DFT results

With RPA@r2SCAN, we obtain for trigonal discandium carbide in P-3m1, No. 164 an energy of formation of -0.5 eV/atom. With SG4, we obtain for Cu6Sn5 in C2/c (remark: doubtful: it includes the strain energy of another functional's geometry) an energy of formation of -0.1 eV/atom. In experiments on it, the formation enthalpy is -77.4 kJ/mol (η', 298 K). Calculations on trigonal AlB<sub>2</sub>NSb<sub>2</sub> in P3m1, No. 156 with HSE06 hybrid DFT yield an energy of formation of 0.0 eV/atom. Calculations on orthorhombic Ti<sub>4</sub>Sn<sub>3</sub>SrO<sub>12</sub> in Amm2, No. 38 with MACE-MPA-0+D3(BJ) (machine-learned potential) yield an energy of formation of -2.7 eV/atom. Calculations on monoclinic ordered In<sub>0.5</sub>Al<sub>0.5</sub>O in Cm, No. 8 with MACE-MPA-0 (machine-learned potential) yield an energy of formation of -2.1 eV/atom. With DFT (PBEsol), we obtain for monoclinic WHfO<sub>5</sub> in Pm, No. 6 an energy of formation of -2.7 eV/atom. With vdW-DF-cx, we obtain for monoclinic PtPd<sub>5</sub>Lu<sub>2</sub>Si in Cm, No. 8 (remark: doubtful: it includes the strain energy of another functional's geometry) an energy of formation of -0.9 eV/atom. With RPA@r2SCAN, we obtain for cubic yttrium monocarbide in F-43m, No. 216 an energy of formation of 0.4 eV/atom. Calculations on rhombohedral Al<sub>2</sub>Mg<sub>3</sub>Se<sub>6</sub> in R3, No. 146 with HSE06 hybrid DFT yield an energy of formation of -1.2 eV/atom. Calculations on Ga3Al5N7As in P3m1 with DFT (PBEsol) yield an energy of formation of -0.9 eV/atom. With TM, we obtain for tetragonal Ga<sub>5</sub>Cu<sub>3</sub>Ru in I-4m2, No. 119 (remark: doubtful: it includes the strain energy of another functional's geometry) an energy of formation of 0.0 eV/atom. With OFR2, we obtain for orthorhombic PtHf<sub>2</sub>Si<sub>2</sub> in Immm, No. 71 an energy of formation of -0.9 eV/atom. With DFT (PBEsol), we obtain for cubic Fe<sub>7</sub>LaO<sub>12</sub> in Im-3, No. 204 an energy of formation of -1.6 eV/atom. Calculations on hexagonal SnPbTi<sub>4</sub> in P-6m2, No. 187 with vdW-DF3-opt1 yield an energy of formation of -0.2 eV/atom. With PET-OMAD-S (machine-learned potential), we obtain for rhombohedral Al<sub>2</sub>Ga<sub>2</sub>BAs<sub>5</sub> in R3m, No. 160 an energy of formation of -0.2 eV/atom. With DFT (PBEsol), we obtain for rhombohedral AlErB<sub>2</sub>O<sub>6</sub> in R-3, No. 148 an energy of formation of -3.0 eV/atom.